First-principles data

- PuOs2Sn2 in I4/mmm: GGA-PBEsol N(E) within ~0.2 eV of EF 2.183 states/eV per atom, electron spin polarization in an energy window around EF 67.02 %, maximum atom-resolved spin moment 5.175 μ_B